We ran r2SCAN meta-GGA on the Ru-Ir-Co compound RuIr2Co (space group I-4m2) (remark: doubtful: a missing or small moment may come from starting with too little spin, or none) and found that its E_form is 0.10 eV/atom.

When the (001) surface of VSiO3 (space group C2/c) (5.0 Å film) is calculated with HSE03 (remark: not the ground state), the largest single-site spin moment (m_max) is 2.047 Bohr magnetons.

When Ag2Cu (space group P3m1) is calculated with r2SCAN meta-GGA, the electronic density of states near the Fermi level (within about 0.4 eV) is 0.262 states/eV per atom.

When the (101) surface of Nb5Te4 (niobium telluride) (space group I4/m) (13.7 Å thick) is calculated with DFT-LDA, the vacuum work function is 4.00 eV.

When a 2D form of RhGaSe3 (rhodium gallium selenide) (space group P21/m) (1-layer) is calculated with HSE06+BSE, the binding energy E_b of the lowest-energy direct exciton is 0.443 eV and the optical gap (lowest bright exciton) is 1.224 eV.

When the Zr-Pt-Pd compound ZrPtPd4 (space group F-43m) is calculated with DFT-LDA, the volume is 15.5 Å^3/atom.

When the (11-20) surface of Rb3Na2AuSb2 (rubidium sodium gold antimonide) (space group R-3m) (11.5 Å thick) is calculated with DFT (PBEsol), the conduction band minimum below the vacuum level is 2.27 eV.

We ran r2SCAN meta-GGA on GdNi4As2 (space group P42/mnm) and found that its net magnetization is 1.07 μB/atom.

When neutral interstitial F in TlFeF6 (thallium iron fluoride) (space group R-3) (relative to the pure elements, supercell of 32 atoms) is calculated with HSE06 hybrid DFT (remark: doubtful: it includes the strain energy of another functional's geometry), the E_form is 1.63 eV.

We ran HSE06 hybrid DFT on the (001) surface of wolframite-type NiMoO4 (space group P2/c) (4.9 Å film) (remark: not the ground state) and found that its net magnetization is 0.33 μB/atom.

We ran HSE06 hybrid DFT on a Si2CSn(100) slab (space group Fmm2) (12.8 Å thick) and found that its theoretical minimum vertical band gap is 1.292 eV.

When the (100) surface of BeCu2Br4 (space group I-42m) (11.2 Å film) is calculated with r2SCAN+SOC (remark: doubtful: it includes the strain energy of another functional's geometry), the γ_surf is 0.14 J m⁻².

When a neutral Ir-on-Cr antisite in Ti2CrIr (space group P4/mmm) (32-atom cell, from the pure elements) is calculated with DFT (PBEsol), the E_form is -1.92 eV.

When a 2D form of TaWReS6 (tantalum tungsten rhenium sulfide) (space group Cm) (3 layers thick) is calculated with vdW-DF2, the energy of cleavage is 0.32 J m⁻².

When a neutral Se vacancy in MoSSe (space group Pmma) (24-atom cell) is calculated with r2SCAN+D3(BJ), the avg. 1NN radial relaxation around the defect (+ outward, − inward) is -0.045 angstrom and the maximum host-atom displacement is 0.063 angstrom.

When NiGe (nickel germanide) (space group P4/nmm) is calculated with OFR2, the electronic density of states near the Fermi level (within about 0.2 eV) is 0.309 states/eV per atom and the avg. Fermi velocity v_F is 6.025 10⁵ m/s.

We ran r2SCAN meta-GGA on a neutral La-on-Ca antisite in Ca-La-Zn compound CaLa2Zn (space group P4mm) (relative to the pure elements, supercell of 32 atoms) and found that its E_form is -0.24 eV.

When the (110) surface of CaY8 (space group I4/mmm) (7.5 Å film) is calculated with r2SCAN meta-GGA, the vacuum work function is 2.76 eV.

When a Ni-on-Zr substitution in scheelite-type ZrGeO4 (1 in every 4 substituted) is calculated with r2SCAN+rVV10, the theoretical widest band gap in the vicinity of the Fermi level is 3.415 eV and the theoretical HOMO-LUMO energy gap ΔE_HL is 0.787 eV.

When a sheet of MoVSe4 (space group Pm) (2 layers) is calculated with TM, the vacuum work function is 5.50 eV.

We ran HSEsol on CdI2-type SiS2 (space group P-3m1) and found that its theoretical widest band gap in the vicinity of the Fermi level is 2.150 eV and its theoretical HOMO-LUMO energy gap ΔE_HL is 2.150 eV.

We ran DFT-LDA on a Pb-on-Al substitution in Ti-Zn-Al compound Ti5ZnAl2 (space group C2/m) (1 in every 8 substituted) (remark: doubtful: it includes the strain energy of another functional's geometry) and found that its substitution energy E_sub is 1.02 eV.

We ran r2SCAN meta-GGA on a neutral vacant Al site (site 2 of 2) in In2GaAlSb4 (indium gallium aluminum antimonide) (space group Pm) (32-atom simulation cell) and found that its avg. 1NN radial relaxation around the defect (+ outward, − inward) is -0.205 angstrom and its maximum host-atom displacement is 0.466 angstrom.

We ran PBEsol+DMFT on a C-on-P substitution (3-fold site) in WNiP (tungsten nickel phosphide) (space group P31m) (1 in every 9 substituted) and found that its maximum long-time d-shell magnetic moment in the paramagnetic phase is 0.049 Bohr magnetons and its largest instantaneous d-shell magnetic moment is 1.021 Bohr magnetons.